Zr3SSe5 (space group P3m1) / PET-OMat-S+D3(BJ) (machine-learned potential) (remark: without LO-TO splitting) / highest-frequency Γ mode without LO–TO splitting: 317 1/cm
CsKIn2Pb2 (space group P4mm, no. 99), +2.25% shear strain between [100] and [001] / MACE-MPA-0 (machine-learned potential) (remark: without LO-TO splitting) / highest-frequency Γ mode without LO–TO splitting: 104 1/cm
TlCu3O2 (space group P2), at 10 GPa / PET-MAD-S 1.6 (machine-learned potential) (remark: without LO-TO splitting) / highest-frequency Γ mode without LO–TO splitting: 720 1/cm
PdIn (space group Pm-3m), +1.6% uniaxial strain along [110] / r2SCAN (remark: without LO-TO splitting) / highest-frequency Γ mode without LO–TO splitting: 146 1/cm
TiO (space group P-6m2, no. 187) / PBEsol (remark: without LO-TO splitting) / highest-frequency Γ mode without LO–TO splitting: 525 1/cm
BaCa3Se4 (space group P4/mmm, no. 123), at 2 GPa / r2SCAN (remark: without LO-TO splitting) / highest-frequency Γ mode without LO–TO splitting: 242 1/cm
Zn4SSe3 (space group R3m, no. 160) / r2SCAN (remark: without LO-TO splitting) / highest-frequency Γ mode without LO–TO splitting: 315 1/cm
Zn2SnSiN4 (space group I-4), +2% biaxial strain in the (001) plane, other dimensions held / r2SCAN (remark: without LO-TO splitting) / highest-frequency Γ mode without LO–TO splitting: 765 1/cm
LiNi7 (space group Fm-3m, no. 225), on the lattice of PtNi7 / PBEsol (remark: without LO-TO splitting) / highest-frequency Γ mode without LO–TO splitting: 448 1/cm
Ca2V2O7 (space group C2/m, no. 12) / PBEsol (remark: without LO-TO splitting) / highest-frequency Γ mode without LO–TO splitting: 921 1/cm
Mg3Hg2ZnS6 (space group P3m1, no. 156) / PET-MAD-S 1.6 (machine-learned potential) (remark: without LO-TO splitting) / highest-frequency Γ mode without LO–TO splitting: 404 1/cm
omega-phase Ti, +2.4% uniaxial strain along [1-100] / HSE06 (remark: without LO-TO splitting) / highest-frequency Γ mode without LO–TO splitting: 249 1/cm